Calculated properties

DD-PBE0 on HSE06 geometries predicts that a B_Ge center in hexagonal germanium dioxide (charge +1, spin 1, about C1 symmetry, nucleus: Ge with 4 O at 1.73 to 1.81 Å, 3.35 Å from the atom with the most spin) (remark: a lower, rearranged state exists) has a germanium-73 quadrupole coupling constant (QCC) of -37.5 MHz and a net spin within the atom's Voronoi cell of -0.005 electrons.